When LuZrMnB6 (P6mm) is calculated with PBEsol+DMFT at 600 K with a fixed double counting, paramagnetic, the energy gap from paramagnetic DMFT is 0.0 eV, the largest single-axis instantaneous local moment from dynamical mean-field theory is 2.68 μB and the largest persistent on-site moment along one axis in the paramagnetic DMFT solution is 2.00 μB.
When cubic SrTcO₃ (double counting: following, bands: pbesol, kelvin: 600) is calculated with PBEsol+DMFT at 600 K, paramagnetic, the energy gap from paramagnetic DMFT is 0.8 eV, the long-lived local magnetic moment (DMFT) is 2.46 μB and the instantaneous local moment (DFT+DMFT) is 2.73 μB.